According to r2SCAN+rVV10, Mo single atom + V_S(top) in free-standing 1T-ZrS₂ monolayer (deposited from above, final relaxed position) has a Bader charge of Mo of 0.16 e, a Hirshfeld moment of Mo of 0.21 μB, a net spin moment of 0 μB, a shortest Mo-S distance of 2.33 Å and a shortest Mo-Zr distance of 2.83 Å.